{"compound": "monoclinic Bi3TeSe3", "space_group": "P21/m, #11", "system": "(010) face, 10.1 Å thick film", "method": "r²SCAN", "surface energy [J/m²]": 0.22}
{"compound": "monoclinic W4B3", "space_group": "C2/m, #12", "system": "(110) face, 11.8 Å thick film", "method": "WC", "remark": "doubtful: it includes the strain energy of another functional's geometry", "surface energy [J/m²]": 3.98}
{"compound": "orthorhombic Pt6AuCu5", "space_group": "Immm, #71", "system": "(001) face, 11.6 Å thick film", "method": "GAM", "remark": "doubtful: it includes the strain energy of another functional's geometry", "surface energy [J/m²]": 1.58}
{"compound": "trigonal Mo3MnGa2C2", "space_group": "P3m1, #156", "system": "(11-20) face, 4.5 Å thick film", "method": "HSE06", "remark": "doubtful: it includes the strain energy of another functional's geometry", "surface energy [J/m²]": 2.10}
{"compound": "tetragonal RbK2NbO4", "space_group": "I-42m, #121", "system": "(100) face, 5.9 Å thick film", "method": "PBEsol", "surface energy [J/m²]": 0.31}
{"compound": "orthorhombic Ag2HgGeS2Te2", "space_group": "Fmm2, #42", "system": "(110) face, 9.0 Å thick film", "method": "LDA", "remark": "doubtful: it includes the strain energy of another functional's geometry", "surface energy [J/m²]": 0.42}
{"compound": "tetragonal MoCo2Pt", "space_group": "I-4m2, #119", "system": "(100) face, 3.7 Å thick film", "method": "EAM (force field)", "surface energy [J/m²]": 2.33}
{"compound": "rhombohedral Cu2Ni3Ge2", "space_group": "R-3m, #166", "system": "(10-11) face, 10.1 Å thick film", "method": "PBEsol", "surface energy [J/m²]": 1.96}
{"compound": "Y3CuO6", "space_group": "P-1", "system": "(110) surface, 8.6 Å film", "method": "r2SCAN+D3(BJ)", "remark": "doubtful: it includes the strain energy of another functional's geometry", "surface energy [J/m²]": 1.41}
{"compound": "rhombohedral Mg3Hf2", "space_group": "R-3m, #166", "system": "(11-20) face, 6.3 Å thick film", "method": "LDA", "remark": "doubtful: it includes the strain energy of another functional's geometry", "surface energy [J/m²]": 1.45}
{"compound": "monoclinic ScAgF4", "space_group": "P21/c, #14", "system": "(010) face, 7.8 Å thick film", "method": "LDA", "remark": "doubtful: it includes the strain energy of another functional's geometry", "surface energy [J/m²]": 0.80}
{"compound": "trigonal TaMoSi2C4", "space_group": "P3m1, #156", "system": "(11-20) face, 4.7 Å thick film", "method": "r²SCAN", "surface energy [J/m²]": 2.14}
{"compound": "K2HOBr", "space_group": "P21/m", "system": "(010) surface, 6.3 Å film", "method": "PBEsol", "surface energy [J/m²]": 0.28}
{"compound": "orthorhombic Rh2ZnB", "space_group": "Cmcm, #63", "system": "(110) face, 8.4 Å thick film", "method": "HSE06", "remark": "doubtful: it includes the strain energy of another functional's geometry", "surface energy [J/m²]": 2.06}
{"compound": "tetragonal Sr4Sb2O", "space_group": "I4mm, #107", "system": "(100) face, 12.3 Å thick film", "method": "PBEsol", "surface energy [J/m²]": 0.78}
{"compound": "tetragonal Hf3Zr2C2N3", "space_group": "I4mm, #107", "system": "(110) face, 6.8 Å thick film", "method": "r²SCAN", "surface energy [J/m²]": 1.69}
{"compound": "monoclinic Ti7Mn2", "space_group": "C2/m, #12", "system": "(001) face, 17.9 Å thick film", "method": "LDA", "remark": "doubtful: it includes the strain energy of another functional's geometry", "surface energy [J/m²]": 2.04}
{"compound": "tetragonal Mg3MnO4", "space_group": "I4/mmm, #139", "system": "(100) face, 4.3 Å thick film", "method": "PBEsol", "remark": "not the ground state", "surface energy [J/m²]": 0.88}
{"compound": "Ba2Ag2CoO2Se2", "space_group": "I4/mmm", "system": "(100) surface, 4.0 Å film", "method": "SevenNet-0 (machine-learned potential)", "surface energy [J/m²]": 0.54}
{"compound": "trigonal PdNi3GeSi", "space_group": "P3m1, #156", "system": "(11-20) face, 5.9 Å thick film", "method": "PET-OMat-S (machine-learned potential)", "surface energy [J/m²]": 1.44}
{"compound": "tetragonal NpOs2Si2", "space_group": "I4/mmm, #139", "system": "(100) face, 6.2 Å thick film", "method": "PET-OMat-S (machine-learned potential)", "surface energy [J/m²]": 2.32}
{"compound": "trigonal Au2In6Sn", "space_group": "P-3m1, #164", "system": "(10-10) face, 16.1 Å thick film", "method": "BEEF-vdW", "remark": "doubtful: it includes the strain energy of another functional's geometry", "surface energy [J/m²]": 0.43}
{"compound": "monoclinic Pt2Ni5Ga2", "space_group": "C2/m, #12", "system": "(110) face, 10.1 Å thick film", "method": "HSE06", "remark": "doubtful: it includes the strain energy of another functional's geometry", "surface energy [J/m²]": 2.07}
{"compound": "tetragonal Fe2Co2Ni", "space_group": "I4mm, #107", "system": "(110) face, 6.9 Å thick film", "method": "PBEsol", "surface energy [J/m²]": 2.80}